Calculated properties

formula  symmetry  system  method  result
V4Co4N  Imm2  -2% uniaxial strain along [010]  DFT (PBEsol)  lattice constant a 5.752 Å; b-axis lattice constant 6.179 Å; c-axis length 5.433 Å; crystal density 7.800 g/cm³; average nearest-neighbor distance 2.006 Å; minimum first-shell coordination distance d_min of N 1.831 Å
In3Al2P5  R3m, #160  -  GFN1-xTB (tight binding)  V/N 24.4 A^3/atom